First-principles data

Nb3SnO6 (P6322); DFT (r2SCAN); density of electronic states g(E) within roughly 0.4 eV on either side of the Fermi level: 0.437 states/eV per atom
ZrMo3Se2Te6 (P3m1, No. 156), on the lattice of TiMo3Se2Te6; hybrid DFT (HSE06); density of electronic states g(E) within roughly 0.4 eV on either side of the Fermi level: 0.178 states/eV per atom
Fe2Si (P4/mmm, No. 123), spins alternating (110) planes; DFT (r2SCAN); density of electronic states g(E) within roughly 0.4 eV on either side of the Fermi level: 0.540 states/eV per atom; maximum site-projected spin moment: 3.025 μ_B; E − E_FM (reference started ferromagnetic): 126.6 meV per Fe atom
ordered ZrS1.25Se0.5Te0.25 (P3m1, No. 156), at 4 GPa; rMGGAC (remark: doubtful: the average over energy may be far from the value at the Fermi level itself, and can even change the other way); density of electronic states g(E) within roughly 0.4 eV on either side of the Fermi level: 0.342 states/eV per atom
MnFe3B4 (Pmm2); hybrid DFT (HSE06); density of electronic states g(E) within roughly 0.4 eV on either side of the Fermi level: 0.233 states/eV per atom; spin polarisation near the Fermi level: -24.40 %; maximum site-projected spin moment: 2.957 μ_B
PtPd3Ni4 (Cm, No. 8), no spin; N12; density of electronic states g(E) within roughly 0.4 eV on either side of the Fermi level: 2.100 states/eV per atom
Ti2RuNi2Si5 (P4/mmm, No. 123); DFT (r2SCAN); density of electronic states g(E) within roughly 0.4 eV on either side of the Fermi level: 0.454 states/eV per atom
TiTa2Mo (P42/mmc, No. 131); DFT (PBEsol); density of electronic states g(E) within roughly 0.4 eV on either side of the Fermi level: 1.312 states/eV per atom; configurational energy (Fm-3m ordering taken as zero): -3.078 meV per atom
MnWB (P4/mbm, No. 127); PBEsol+SOC; density of electronic states g(E) within roughly 0.4 eV on either side of the Fermi level: 0.803 states/eV per atom; maximum magnitude of the site-projected orbital moment: 0.039 μ_B
Au7Ag2In2 (Immm, No. 71); DFT (PBEsol); density of electronic states g(E) within roughly 0.4 eV on either side of the Fermi level: 0.306 states/eV per atom
Ga7P2N4Sb (R3m, No. 160); hybrid DFT (HSE06); density of electronic states g(E) within roughly 0.4 eV on either side of the Fermi level: 0.098 states/eV per atom
CaMg2Hf9N3 (P-3m1, No. 164); DFT (r2SCAN); density of electronic states g(E) within roughly 0.4 eV on either side of the Fermi level: 0.574 states/eV per atom
Y6Ir4AgAu (I4/mmm, No. 139), on the lattice of Y6Cu4AgAu; hybrid DFT (HSE06); density of electronic states g(E) within roughly 0.4 eV on either side of the Fermi level: 0.517 states/eV per atom
Ti3W2Rh (I4/mmm), I4/mmm order with 67% unlike pairs; DFT (r2SCAN); density of electronic states g(E) within roughly 0.4 eV on either side of the Fermi level: 0.892 states/eV per atom; configurational energy (P4/mmm ordering taken as zero): 22.42 meV per atom
Ni9ZnBi2 (P4/mmm, No. 123); DFT (LDA); density of electronic states g(E) within roughly 0.4 eV on either side of the Fermi level: 0.830 states/eV per atom; spin polarisation near the Fermi level: -5.10 %; maximum site-projected spin moment: 0.136 μ_B
Sc2GeTe (P-3m1, No. 164); DFT (LDA); density of electronic states g(E) within roughly 0.4 eV on either side of the Fermi level: 0.681 states/eV per atom
TiWRu3Co2Ni (I212121, No. 24), at 4 GPa; vdW-DF-cx; density of electronic states g(E) within roughly 0.4 eV on either side of the Fermi level: 0.990 states/eV per atom
SnAu2H8 (P-1, No. 2); r2SCAN-L (remark: doubtful: the average over energy may be far from the value at the Fermi level itself, and can even change the other way); density of electronic states g(E) within roughly 0.4 eV on either side of the Fermi level: 0.036 states/eV per atom
Ag3InGa2Se6 (C2/m, No. 12), +4.5% uniaxial strain along [100]; DFT (r2SCAN) (remark: doubtful: the cells may differ in a second way, such as a distortion that only some of them made, so their differences needn't come from the stated change); density of electronic states g(E) within roughly 0.4 eV on either side of the Fermi level: 0.119 states/eV per atom; E_strain: 1.618 meV per atom; σ (uniaxial, tension positive): 1.564 GPa
TiSnNbS6 (P-31c, No. 163); rev-vdW-DF2; density of electronic states g(E) within roughly 0.4 eV on either side of the Fermi level: 0.274 states/eV per atom
MnNi5 (Imm2); DFT (PBEsol) (remark: not the ground state); density of electronic states g(E) within roughly 0.4 eV on either side of the Fermi level: 1.696 states/eV per atom; spin polarisation near the Fermi level: -16.81 %; maximum site-projected spin moment: 2.888 μ_B
TaNb2MoS8 (P-6m2, No. 187), +4.5% uniaxial strain along [1-100]; vdW-DF-cx; density of electronic states g(E) within roughly 0.4 eV on either side of the Fermi level: 0.538 states/eV per atom
RuIn2 (P4/mmm, No. 123); DFT (PBEsol); density of electronic states g(E) within roughly 0.4 eV on either side of the Fermi level: 0.478 states/eV per atom; shear modulus (VRH average): 61.39 GPa; Hill-averaged Young's modulus: 157.0 GPa; Poisson's ratio (Voigt–Reuss–Hill average): 0.279; polycrystalline longitudinal sound velocity: 4.758 km/s; shear sound speed (polycrystalline): 2.636 km/s
ordered SnW0.5Mo0.5Se4 (P3m1, No. 156); BEEF-vdW; density of electronic states g(E) within roughly 0.4 eV on either side of the Fermi level: 0.280 states/eV per atom
Pd3Ni3Ag2AuIn6 (R3); vdW-DF2; density of electronic states g(E) within roughly 0.4 eV on either side of the Fermi level: 0.475 states/eV per atom
Ru2Ir9Co (P4/mmm, No. 123), at 3 GPa; SCAN+rVV10; density of electronic states g(E) within roughly 0.4 eV on either side of the Fermi level: 0.877 states/eV per atom; spin polarisation near the Fermi level: -1.47 %; maximum site-projected spin moment: 2.008 μ_B
MnAl (Imma, No. 74), no spin; optB86b-vdW; density of electronic states g(E) within roughly 0.4 eV on either side of the Fermi level: 1.323 states/eV per atom
Ca2SiTe4 (P2/m, No. 10); DFT (r2SCAN); density of electronic states g(E) within roughly 0.4 eV on either side of the Fermi level: 0.428 states/eV per atom
La2Zn3Si (Fmmm, No. 69); DFT (PBEsol); density of electronic states g(E) within roughly 0.4 eV on either side of the Fermi level: 0.729 states/eV per atom
V2Sn3S6Se4 (P3m1, No. 156), +2% uniaxial strain along [11-20]; r2SCAN+D3(BJ) (remark: doubtful: the cells may differ in a second way, such as a distortion that only some of them made, so their differences needn't come from the stated change); density of electronic states g(E) within roughly 0.4 eV on either side of the Fermi level: 0.267 states/eV per atom
Zn3Mn3Se2Te4 (P3m1, No. 156); DFT (r2SCAN); density of electronic states g(E) within roughly 0.4 eV on either side of the Fermi level: 0.104 states/eV per atom; spin polarisation near the Fermi level: -64.33 %; maximum site-projected spin moment: 4.424 μ_B
FeBi2O6 (Pnnm), at 10 GPa; DFT (r2SCAN); density of electronic states g(E) within roughly 0.4 eV on either side of the Fermi level: 0.276 states/eV per atom; spin polarisation near the Fermi level: -8.19 %; maximum site-projected spin moment: 1.337 μ_B